Simulation summary

1. Cu(111) (clean surface), C atom (in C11H10Co2O5; bonded to 2 C and 2 Co) of the adsorbed product of the step CCTBA → CO* + C11H10Co2O5* (CCTBA dissociates at its Co-C bond), θ = 1.14 nm⁻²: r²SCAN ΔSCF on r²SCAN+rVV10 geometries (remark: its lab check passed, but had no case like this; the product may have lower forms) core-level C 1s binding energy (from the Fermi level, calibrated to one measured line) 283.91 eV